Simulation summary

We ran r2SCAN meta-GGA on hexagonal Hf2NbB6 in P6/mmm and found that its CIELAB lightness is 74, its CIE 1976 a* coordinate is -1, its b* is -1 and its C*ab is 1.
When cubic HfRhIrAl in F-43m is calculated with r2SCAN meta-GGA, the CIELAB lightness is 73, the CIE 1976 a* coordinate is 1, the b* is 16 and the C*ab is 16.
When Mg15In4Ga in P4/mmm is calculated with r2SCAN meta-GGA, the CIELAB lightness is 92, the CIE 1976 a* coordinate is 2, the b* is -1 and the C*ab is 2.
When La2Rh2Zn in C2/c is calculated with r2SCAN meta-GGA, the CIELAB lightness is 76, the CIE 1976 a* coordinate is 1, the b* is -1 and the C*ab is 1.